Computed values

r²SCAN gives an O atom (bonded to 2 In and 1 Ga; 3.61 Å from the defect) at interstitial H (charge -1; as a hydroxyl; nearest metals Ga at 2.2 Å, Zn at 2.4 Å, In at 2.7 Å, Ga at 2.8 Å and Zn at 2.9 Å) in low-density a-InGaZnO4 model with ρ = 5.53 g·cm⁻³ (remark: not checked against measurements; a learned potential made the glass; metals trap two of the electrons, and in HSE06 such forms are almost never as stable as charge +1; includes a lasting rearrangement of the glass; without the cell's charged background, about 0.2 eV higher per unit of positive charge; with the core hole its sign may differ) an initial-state O 1s binding energy relative to the average for oxygen in the defect-free film of 0.58 eV and an initial-state ΔBE(O 1s) vs. the same atom without the defect of 0.25 eV.